First-principles data

C$_{15}$H$_{11}$NO$_4$S (P$\bar{1}$) by r2SCAN+rVV10 => n(C 2p) per atom summed over filled states 2.8, mean energy of the filled carbon 2p states measured from the valence band edge -4.64 eV, n(H 1s) per atom summed over filled states 0.7, mean energy of the filled hydrogen 1s states measured from the valence band edge -5.80 eV, n(O 2p) per atom summed over filled states 4.6, mean energy of the filled oxygen 2p states measured from the valence band edge -3.52 eV
Fr3BiO4 (P-1) by r2SCAN+rVV10 => n(Bi 6s) per atom summed over filled states 1.0, mean energy of the filled bismuth 6s states measured from the valence band edge -8.17 eV, n(Bi 6p) per atom summed over filled states 1.2, mean energy of the filled bismuth 6p states measured from the valence band edge -2.91 eV, n(O 2p) per atom summed over filled states 5.1, mean energy of the filled oxygen 2p states measured from the valence band edge -1.11 eV